Simulation summary

InMe3 adsorbed on AlN(10-10), with one F on each top Al and one H on each top N, coverage 1.08 per nm², intact
functional: HSE06-D3//r²SCAN+rVV10
remark: not checked against measurements
adsorption energy (negative if bound): -0.84 eV

adsorbate-free Pt (111) facet, surface Pt atom (bonded to H and 9 Pt; level with the adsorbate-free surface's top heavy atom; one of 2 alike) beside reacted SiH(NMe2)3 (split into C6H18N3Si (on Pt) and H (on Pt)), coverage 0.94 × 10¹⁴ cm⁻²
functional: PBEsol ΔSCF on r²SCAN+rVV10 geometries
remark: its lab check passed, but had no case like this; other products may be lower
core-level Pt 4f7/2 binding energy (from the Fermi level, calibrated to one measured line): 70.87 eV
core-level Pt 4f7/2 binding-energy shift (relative to the substrate's own line): -0.19 eV